Computed values

zircon-type ZrSiO4, oxygen–silicon divacancy, charge -1, spin 1/2, about C1 symmetry, nucleus: O with 1 Si at 1.62 Å and 2 Zr at 2.27 to 2.28 Å, 2.23 Å from the atom with the most spin | HSE06 (remark: this charge is never the stable one) | net p spin on the atom (in its PAW sphere): 0.067 electrons
m-HfO2, complex formed by a Si-for-Hf substitution and a Ti-for-Hf substitution, charge -1, spin 1/2, about C1 symmetry, nucleus: O with 1 Ti at 2.01 Å and 2 Hf at 2.06 to 2.10 Å, 2.01 Å from the atom with the most spin | HSE06 | net p spin on the atom (in its PAW sphere): -0.003 electrons
MgO (space group Fm-3m), Ga on Mg's site next to Ga on Mg's site, charge +1, spin 1/2, about C2v symmetry, nucleus: O with 1 Ga at 2.07 Å and 5 Mg at 2.09 to 2.13 Å, 2.07 Å from the atom with the most spin, mean of 2 alike | HSE06 (remark: this charge is never the stable one) | net p spin on the atom (in its PAW sphere): 0.044 electrons
monoclinic ZrO2 (space group P21/c), Sc on Zr's site, charge +1, spin 1, about C1 symmetry, nucleus: O with 3 Zr at 2.04 to 2.23 Å, 2.65 Å from the atom with the most spin | HSE06 (remark: a lower, rearranged state exists) | net p spin on the atom (in its PAW sphere): 0.067 electrons
alpha-quartz SiO2 (space group P3221), Ag on Si's site, charge +1, spin 1, about C1 symmetry, nucleus: O with 2 Si at 1.60 to 1.62 Å, 2.54 Å from the atom with the most spin | HSE06 (remark: a lower, rearranged state exists; may be spin-contaminated) | net p spin on the atom (in its PAW sphere): 0.066 electrons
wurtzite AlN (space group P63mc), Li on Al's site next to Sc on Al's site, charge 0, spin 1, about Cs symmetry, nucleus: N with 2 Al at 1.83 Å, 1 Li at 1.96 Å and 1 Sc at 2.02 Å, 3.17 Å from the atom with the most spin | HSE06 | net p spin on the atom (in its PAW sphere): 0.125 electrons
bixbyite In2O3 (space group Ia-3), complex formed by a N-for-O substitution and a Zn-for-In substitution, charge +1, spin 1/2, on the In site with 6 O at a mean 2.19 Å, about C1 symmetry, nucleus: O with 1 Zn at 2.02 Å and 3 In at 2.13 to 2.24 Å, 3.16 Å from the atom with the most spin | HSE06 | net p spin on the atom (in its PAW sphere): 0.017 electrons
beta-Ga2O3 (space group C2/m), Fe on Ga's site next to Ge on Ga's site, charge +1, spin 5/2, on the Ga site with 4 O at a mean 1.84 Å and the Ga site with 6 O at a mean 2.00 Å, about C1 symmetry, nucleus: O with 3 Ga at 1.87 to 2.09 Å and 1 Fe at 2.05 Å, 2.05 Å from the atom with the most spin | HSE06 | net p spin on the atom (in its PAW sphere): 0.069 electrons
argutite (GeO2), Ag-for-Ge substitution, charge -1, spin 1, about D2h symmetry, nucleus: O with 3 Ge at 1.86 to 1.90 Å, 4.38 Å from the atom with the most spin, mean of 2 alike | HSE06 | net p spin on the atom (in its PAW sphere): 0.012 electrons
corundum (Al2O3), complex formed by a C-for-Al substitution and a Ga-for-Al substitution, charge +2, spin 1/2, about C1 symmetry, nucleus: O with 3 Al at 1.86 to 2.02 Å, with the most spin | HSE06 | net p spin on the atom (in its PAW sphere): 0.622 electrons
cubic Y2O3 (space group Ia-3), Ni-for-Y substitution, charge -1, spin 1, on the Y site with 6 O at a mean 2.28 Å, about S6 symmetry, nucleus: O with 3 Y at 2.22 to 2.29 Å and 1 Ni at 2.24 Å, 2.24 Å from the atom with the most spin, mean of 6 alike | HSE06 | net p spin on the atom (in its PAW sphere): 0.029 electrons
sinoite (Si2N2O), Co-for-Si substitution, charge +1, spin 3, about C1 symmetry, nucleus: O with 1 Si at 1.63 Å and 1 Co at 1.74 Å, 1.74 Å from the atom with the most spin | HSE06 | net p spin on the atom (in its PAW sphere): 0.316 electrons
ZnO, complex formed by a Li-for-Zn substitution and a Mg-for-Zn substitution, charge 0, spin 1/2, about Cs symmetry, nucleus: O with 3 Zn at 2.01 to 2.02 Å, with the most spin | HSE06 | net p spin on the atom (in its PAW sphere): 0.602 electrons
HfSiO4 (space group I41/amd), Si on Hf's site next to a vacancy of O, charge -1, spin 1/2, about C1 symmetry, nucleus: O with 2 Si at 1.67 to 1.76 Å and 1 Hf at 2.23 Å, 1.76 Å from the atom with the most spin | HSE06 | net p spin on the atom (in its PAW sphere): 0.020 electrons
wurtzite GaN (space group P63mc), Ca on Ga's site next to Ca on Ga's site, charge -1, spin 1/2, about Cs symmetry, nucleus: N with 2 Ga at 1.91 Å and 2 Ca at 2.24 to 2.29 Å, with the most spin | HSE06 | net p spin on the atom (in its PAW sphere): 0.525 electrons
rutile SnO2 (space group P42/mnm), Cu-for-Sn substitution, charge 0, spin 3/2, about C2v symmetry, nucleus: O with 1 Cu at 2.01 Å and 2 Sn at 2.05 Å, 2.01 Å from the atom with the most spin, mean of 4 alike | HSE06 (remark: the ground state is unsure) | net p spin on the atom (in its PAW sphere): 0.142 electrons